Computed values

formula & space group & functional & result \\
\hline
ordered Mg₀.₅Cd₀.₅Te & P4̄m2, no. 115 & vdW-DF3-opt2 & mean atomic volume 34.3 A^3/atom \\
Sc3CuAl3Ge2 & P-62m & r2SCAN+rVV10 & D_calc 4.60 g cm⁻³; decomposition energy ΔE_d (compound minus competing phases) -31 meV per atom; cohesive energy 4.71 eV/atom; Fermi-level density of states 0.42 per eV per atom \\